In2 Mg9 Sn1 (#123) by PBEsol+D3(BJ) => DOS near E_F (about ±0.4 eV) 0.402 states/eV per atom
MoFeIr6 (P4/mmm) by DFT-LDA (remark: not the ground state) => DOS near E_F (about ±0.4 eV) 0.934 states/eV per atom, spin polarization ratio near the Fermi energy -2.67 %, maximum local spin moment 2.531 μ_B
sudovikovite (platinum diselenide), Au_Pt, site fraction 1/9 by r2SCAN+rVV10 => DOS near E_F (about ±0.4 eV) 0.293 states/eV per atom
TiAl3 (I4/mmm), Hf substituting for Ti (site 1 of 2), 12.5% Hf by vdW-DF-C09 => DOS near E_F (about ±0.4 eV) 0.375 states/eV per atom
Ir2 Si2 U1 (#139), Hf_U, site fraction 1/6 by HSE06 hybrid DFT => DOS near E_F (about ±0.4 eV) 0.268 states/eV per atom, spin polarization ratio near the Fermi energy -3.75 %, net magnetic moment of the simulation cell (spin only) 2.427 μ_B, maximum local spin moment 2.327 μ_B
Cu2 Mg1 O3 (#59) by DFT-LDA => DOS near E_F (about ±0.4 eV) 0.362 states/eV per atom
Al5 Ru1 (#140), Si_Al (2-fold site), doped with 2.5% silicon by r2SCAN meta-GGA => DOS near E_F (about ±0.4 eV) 0.405 states/eV per atom
C3 Mo2 Ta2 (#2), v_Mo⁰, supercell of 28 atoms by DFT (PBEsol) => DOS near E_F (about ±0.4 eV) 0.392 states/eV per atom
B11 TiAu, W_Au, site fraction 1/16 by r2SCAN meta-GGA => DOS near E_F (about ±0.4 eV) 0.635 states/eV per atom
V15Ru (Pm-3m) by HISS => DOS near E_F (about ±0.4 eV) 1.140 states/eV per atom
Cl6 Li2 Os1 (#148) by OFR2 => DOS near E_F (about ±0.4 eV) 0.429 states/eV per atom, spin polarization ratio near the Fermi energy -93.00 %, maximum local spin moment 1.423 μ_B
C40 tantalum digermanide by DFT (PBEsol) => DOS near E_F (about ±0.4 eV) 0.326 states/eV per atom
Ca2 In3 Pt2 Sn1 (#8), Zn_In (next to 5 Ca, 3 In, 3 Pt and 1 Sn), doped with 8.33% zinc by r2SCAN+SOC => DOS near E_F (about ±0.4 eV) 0.357 states/eV per atom
Ca1 Ir1 Sn3 (#107), Ir_Ca⁰, supercell of 25 atoms by HSEsol => DOS near E_F (about ±0.4 eV) 0.347 states/eV per atom
Mo3 Ta2 W3 (#25), Ti_Mo (next to 4 Mo, 2 Ta and 2 W), site fraction 1/12 by HSE06 hybrid DFT => DOS near E_F (about ±0.4 eV) 0.423 states/eV per atom
Pd3Al (P4/mbm) by MS-B86bl => DOS near E_F (about ±0.4 eV) 0.591 states/eV per atom
Cd6 Cu1 In1 O8 (#111), v_O⁰ (next to 3 Cd and 1 Cu), supercell of 32 atoms by HSE06 hybrid DFT => DOS near E_F (about ±0.4 eV) 0.073 states/eV per atom, spin polarization ratio near the Fermi energy -22.58 %, net magnetic moment of the simulation cell (spin only) 0.894 μ_B, maximum local spin moment 0.742 μ_B
Fe5 Ge3 (#193) by optB86b-vdW => DOS near E_F (about ±0.4 eV) 0.974 states/eV per atom, spin polarization ratio near the Fermi energy -58.71 %, maximum local spin moment 2.302 μ_B; vs experiment: Fe5 Ge3 (B8_2, P63/mmc): ordered moment = 1.9 μB (for Fe, 0 K, 2d site)
Al2 Ca1 Cu2 (#139), Ge_Al, site fraction 1/10 by HISS => DOS near E_F (about ±0.4 eV) 0.345 states/eV per atom
rock salt zirconium nitride (#225), H_i⁰, supercell of 32 atoms by DFT (PBEsol) => DOS near E_F (about ±0.4 eV) 0.302 states/eV per atom
Ag3 In1 Mg2 (#65) by HISS => DOS near E_F (about ±0.4 eV) 0.182 states/eV per atom
Au1 Ba2 Pd4 Sn3 (#115), Si_Sn (5-fold site), doped with 8.33% silicon by r2SCAN+SOC => DOS near E_F (about ±0.4 eV) 0.500 states/eV per atom
Pt4 Rh7 Ru1 (#164) by WC => DOS near E_F (about ±0.4 eV) 1.438 states/eV per atom
Ir1 O5 Y1 (#15) by DFT-LDA => DOS near E_F (about ±0.4 eV) 0.626 states/eV per atom
V7PbAl4C4 (P-6m2), middle pair by OFR2 => DOS near E_F (about ±0.4 eV) 0.619 states/eV per atom
N1 Sc1 Zr4 (#2), v_N⁰, supercell of 36 atoms by r2SCAN meta-GGA => DOS near E_F (about ±0.4 eV) 0.912 states/eV per atom
Al3 Hf1 Ni1 Rh2 Zr2 (#8), Hf_Rh⁰, supercell of 27 atoms by optB88-vdW => DOS near E_F (about ±0.4 eV) 0.556 states/eV per atom
Cu1 Pd2 Sn4 (#12) by DFT (PBEsol) => DOS near E_F (about ±0.4 eV) 0.376 states/eV per atom
CoNi2InSb (P-6m2), neutral Ni-on-Sb antisite, 30-atom cell by HSE06 hybrid DFT (remark: doubtful: the cells may be in different spin or electronic states, so their differences needn't come from the stated change) => DOS near E_F (about ±0.4 eV) 0.368 states/eV per atom
Ca1 In1 N1 Sr2 (#123), Zr_Sr, site fraction 1/16 by HSE06 hybrid DFT => DOS near E_F (about ±0.4 eV) 0.567 states/eV per atom
Ca2Pt4NiGe3 (P-4m2), neutral C interstitial, 30-atom cell by optPBE-vdW => DOS near E_F (about ±0.4 eV) 0.556 states/eV per atom
Zr3GaC2 (P63/mmc), neutral Zr-on-Ga antisite, 36-atom cell by SOGGA => DOS near E_F (about ±0.4 eV) 0.327 states/eV per atom